Computed values

| formula | symmetry | case | theory | remark | result | experiment |
|---|---|---|---|---|---|---|
| Cu3Au-type Pt3Sn | - | - | r2SCAN | - | weighted surface energy of the Wulff shape 1.48 J/m2; flatness of the minimum-surface-energy crystal shape 1; particle elongation (Gibbs–Wulff construction) 1; equilibrium morphology sphericity 0.95; formation energy of a 5 nm nanoparticle -0.202 eV per atom | - |
| La4FeIr5 | C2/m | - | r2SCAN | - | weighted surface energy of the Wulff shape 1.28 J/m2; relative area of the most exposed facet family in the Wulff construction 15 %; flatness of the minimum-surface-energy crystal shape 1.18; particle elongation (Gibbs–Wulff construction) 1; equilibrium morphology sphericity 0.96; formation energy of a 5 nm nanoparticle -0.456 eV per atom | - |
| Ti3CdB5 | P-3m1 | - | r2SCAN | - | weighted surface energy of the Wulff shape 1.80 J/m2; relative area of the most exposed facet family in the Wulff construction 58 %; flatness of the minimum-surface-energy crystal shape 3.16; particle elongation (Gibbs–Wulff construction) 1; formation energy of a 5 nm nanoparticle -0.747 eV per atom | - |
| C40 TaGe2 | P6422 | - | r2SCAN | - | weighted surface energy of the Wulff shape 1.49 J/m2; relative area of the most exposed facet family in the Wulff construction 50 %; flatness of the minimum-surface-energy crystal shape 1; particle elongation (Gibbs–Wulff construction) 1.14; equilibrium morphology sphericity 0.95; formation energy of a 5 nm nanoparticle -0.010 eV per atom | - |
| SrCu2SiS4 | I-42m | face: (0 0 1) | r2SCAN+rVV10 | - | weighted surface energy of the Wulff shape 0.59 J/m2; relative area of the most exposed facet family in the Wulff construction 37 %; flatness of the minimum-surface-energy crystal shape 1.13; particle elongation (Gibbs–Wulff construction) 1; equilibrium morphology sphericity 0.91; formation energy of a 5 nm nanoparticle -0.949 eV per atom | - |
| Rb3Al11O18 | P21/m | - | r2SCAN+rVV10 | - | weighted surface energy of the Wulff shape 0.70 J/m2; relative area of the most exposed facet family in the Wulff construction 65 %; flatness of the minimum-surface-energy crystal shape 3.73; particle elongation (Gibbs–Wulff construction) 1.01; equilibrium morphology sphericity 0.67; formation energy of a 5 nm nanoparticle -3.029 eV per atom | - |
| CoPt2 | P-3m1 | - | r2SCAN | - | weighted surface energy of the Wulff shape 1.50 J/m2; relative area of the most exposed facet family in the Wulff construction 41 %; flatness of the minimum-surface-energy crystal shape 1.77; particle elongation (Gibbs–Wulff construction) 1; equilibrium morphology sphericity 0.85; formation energy of a 5 nm nanoparticle 0.074 eV per atom | - |
| Sc4C2SCl | R-3m | - | r2SCAN | - | weighted surface energy of the Wulff shape 0.88 J/m2; relative area of the most exposed facet family in the Wulff construction 55 %; flatness of the minimum-surface-energy crystal shape 2.03; particle elongation (Gibbs–Wulff construction) 1; equilibrium morphology sphericity 0.79; formation energy of a 5 nm nanoparticle -1.361 eV per atom | - |
| Ti4Fe3Hg2 | I4/mmm | - | r2SCAN | - | weighted surface energy of the Wulff shape 1.10 J/m2; relative area of the most exposed facet family in the Wulff construction 53 %; particle elongation (Gibbs–Wulff construction) 1 | - |
| CsTa4Ni20Cu4Te4 | P4/mmm | - | r2SCAN+rVV10 | - | weighted surface energy of the Wulff shape 0.68 J/m2; relative area of the most exposed facet family in the Wulff construction 74 %; flatness of the minimum-surface-energy crystal shape 5.16; particle elongation (Gibbs–Wulff construction) 1; equilibrium morphology sphericity 0.60; formation energy of a 5 nm nanoparticle -0.135 eV per atom | - |
| KPt4Ga3 | P4/mmm | face: (0 0 1) | r2SCAN+rVV10 | with most of the surface rearranged | weighted surface energy of the Wulff shape 1.07 J/m2; relative area of the most exposed facet family in the Wulff construction 35 %; flatness of the minimum-surface-energy crystal shape 1.39; particle elongation (Gibbs–Wulff construction) 1; equilibrium morphology sphericity 0.91; formation energy of a 5 nm nanoparticle -0.377 eV per atom | - |
| Hf2C | R-3m | - | r2SCAN+D4 | - | weighted surface energy of the Wulff shape 2.15 J/m2; flatness of the minimum-surface-energy crystal shape 1.27; particle elongation (Gibbs–Wulff construction) 1; formation energy of a 5 nm nanoparticle -0.446 eV per atom | - |
| Ti4MoN6 | C2/m | - | r2SCAN | - | weighted surface energy of the Wulff shape 1.28 J/m2; relative area of the most exposed facet family in the Wulff construction 63 %; flatness of the minimum-surface-energy crystal shape 1.02; particle elongation (Gibbs–Wulff construction) 1.01; equilibrium morphology sphericity 0.82; formation energy of a 5 nm nanoparticle -1.409 eV per atom | - |
| orthorhombic sodium tantalate | Pnma | - | r2SCAN | - | weighted surface energy of the Wulff shape 1.25 J/m2; relative area of the most exposed facet family in the Wulff construction 36 %; flatness of the minimum-surface-energy crystal shape 1.02; particle elongation (Gibbs–Wulff construction) 1; equilibrium morphology sphericity 0.93; formation energy of a 5 nm nanoparticle -2.781 eV per atom | - |
| NaPuO3 | Pnma | - | r2SCAN | - | weighted surface energy of the Wulff shape 0.79 J/m2; flatness of the minimum-surface-energy crystal shape 1; particle elongation (Gibbs–Wulff construction) 1.03; equilibrium morphology sphericity 0.92; formation energy of a 5 nm nanoparticle -2.646 eV per atom | - |
| CsSr5N10 | P4/mmm | - | PBEsol | - | weighted surface energy of the Wulff shape 0.23 J/m2; relative area of the most exposed facet family in the Wulff construction 60 %; flatness of the minimum-surface-energy crystal shape 3.04; particle elongation (Gibbs–Wulff construction) 1; formation energy of a 5 nm nanoparticle -0.508 eV per atom | - |
| silicon nitride | R-3 | - | r2SCAN | with most of the surface rearranged | weighted surface energy of the Wulff shape 1.81 J/m2; relative area of the most exposed facet family in the Wulff construction 71 %; flatness of the minimum-surface-energy crystal shape 1; particle elongation (Gibbs–Wulff construction) 1.6; equilibrium morphology sphericity 0.87; formation energy of a 5 nm nanoparticle -0.979 eV per atom | Si3N4 (phase not stated): mean surface energy 1.8 J/m² (clean powder) |
| CsTi3PbBi3 | R-3m | - | r2SCAN+rVV10 | - | weighted surface energy of the Wulff shape 0.36 J/m2; relative area of the most exposed facet family in the Wulff construction 71 %; flatness of the minimum-surface-energy crystal shape 4.52; particle elongation (Gibbs–Wulff construction) 1; equilibrium morphology sphericity 0.63; formation energy of a 5 nm nanoparticle -0.243 eV per atom | - |
| Hf15N16 | R-3m | - | r2SCAN+rVV10 | - | weighted surface energy of the Wulff shape 0.79 J/m2; relative area of the most exposed facet family in the Wulff construction 76 %; flatness of the minimum-surface-energy crystal shape 5.89; particle elongation (Gibbs–Wulff construction) 1; equilibrium morphology sphericity 0.56; formation energy of a 5 nm nanoparticle -1.824 eV per atom | - |
| aluminum | Cm | - | r2SCAN | - | weighted surface energy of the Wulff shape 0.44 J/m2; relative area of the most exposed facet family in the Wulff construction 64 %; flatness of the minimum-surface-energy crystal shape 3.62; particle elongation (Gibbs–Wulff construction) 1.03; equilibrium morphology sphericity 0.67; formation energy of a 5 nm nanoparticle 0.151 eV per atom | Al (Fm-3m): mean surface energy 0.98 J/m² |
| YSc2PbN | P4/mmm | face: (0 0 1) | r2SCAN | - | weighted surface energy of the Wulff shape 1.05 J/m2; relative area of the most exposed facet family in the Wulff construction 26 %; flatness of the minimum-surface-energy crystal shape 1.16; particle elongation (Gibbs–Wulff construction) 1; equilibrium morphology sphericity 0.93; formation energy of a 5 nm nanoparticle -0.976 eV per atom | - |
| orthorhombic-I HfO2 | Pbca | - | r2SCAN | - | weighted surface energy of the Wulff shape 1.40 J/m2; flatness of the minimum-surface-energy crystal shape 1.01; particle elongation (Gibbs–Wulff construction) 1.01; equilibrium morphology sphericity 0.87; formation energy of a 5 nm nanoparticle -3.654 eV per atom | - |
| CsCu2TaTe2S2 | Ama2 | - | r2SCAN+rVV10 | with most of the surface rearranged | weighted surface energy of the Wulff shape 0.33 J/m2; relative area of the most exposed facet family in the Wulff construction 47 %; flatness of the minimum-surface-energy crystal shape 1.2 | - |
| BaPdCu | Imma | - | r2SCAN+rVV10 | with most of the surface rearranged | weighted surface energy of the Wulff shape 0.64 J/m2; relative area of the most exposed facet family in the Wulff construction 24 %; flatness of the minimum-surface-energy crystal shape 1; particle elongation (Gibbs–Wulff construction) 1.04; equilibrium morphology sphericity 0.96; formation energy of a 5 nm nanoparticle -0.158 eV per atom | - |
| CuInSe2 | C2/m | - | r2SCAN+rVV10 | - | weighted surface energy of the Wulff shape 0.37 J/m2; relative area of the most exposed facet family in the Wulff construction 41 %; flatness of the minimum-surface-energy crystal shape 1.59; particle elongation (Gibbs–Wulff construction) 1.04; equilibrium morphology sphericity 0.86; formation energy of a 5 nm nanoparticle -0.386 eV per atom | - |
| MgHf3N4 | Pm-3m | - | r2SCAN | - | weighted surface energy of the Wulff shape 1.61 J/m2; relative area of the most exposed facet family in the Wulff construction 100 %; flatness of the minimum-surface-energy crystal shape 1; particle elongation (Gibbs–Wulff construction) 1; equilibrium morphology sphericity 0.81; formation energy of a 5 nm nanoparticle -1.657 eV per atom | - |
| CsScTe4 | C2/m | - | r2SCAN+rVV10 | - | weighted surface energy of the Wulff shape 0.26 J/m2; relative area of the most exposed facet family in the Wulff construction 30 %; flatness of the minimum-surface-energy crystal shape 1.67; particle elongation (Gibbs–Wulff construction) 1.17; equilibrium morphology sphericity 0.87; formation energy of a 5 nm nanoparticle -0.856 eV per atom | - |
| CsNb16Si4Te16 | P4/m | - | r2SCAN+rVV10 | - | weighted surface energy of the Wulff shape 0.19 J/m2; relative area of the most exposed facet family in the Wulff construction 77 %; flatness of the minimum-surface-energy crystal shape 1; particle elongation (Gibbs–Wulff construction) 8.68; equilibrium morphology sphericity 0.60; formation energy of a 5 nm nanoparticle -0.682 eV per atom | - |
| Sr3Hf4Zn10 | P-6m2 | - | r2SCAN+rVV10 | - | weighted surface energy of the Wulff shape 0.79 J/m2; relative area of the most exposed facet family in the Wulff construction 62 %; flatness of the minimum-surface-energy crystal shape 3.03; particle elongation (Gibbs–Wulff construction) 1; equilibrium morphology sphericity 0.74; formation energy of a 5 nm nanoparticle -0.077 eV per atom | - |
| Zr3Pb2B4 | P-3m1 | - | r2SCAN+rVV10 | - | weighted surface energy of the Wulff shape 0.89 J/m2; relative area of the most exposed facet family in the Wulff construction 70 %; flatness of the minimum-surface-energy crystal shape 4.34; particle elongation (Gibbs–Wulff construction) 1; equilibrium morphology sphericity 0.65; formation energy of a 5 nm nanoparticle -0.569 eV per atom | - |
| ScPt4 | P4/m | - | r2SCAN | - | weighted surface energy of the Wulff shape 1.90 J/m2; flatness of the minimum-surface-energy crystal shape 1; particle elongation (Gibbs–Wulff construction) 1; equilibrium morphology sphericity 0.93; formation energy of a 5 nm nanoparticle -0.642 eV per atom | - |
| orthorhombic yttrium molybdate | Pbcn | - | r2SCAN | with most of the surface rearranged | weighted surface energy of the Wulff shape 0.48 J/m2; flatness of the minimum-surface-energy crystal shape 1.29; particle elongation (Gibbs–Wulff construction) 1.07; formation energy of a 5 nm nanoparticle -2.634 eV per atom | - |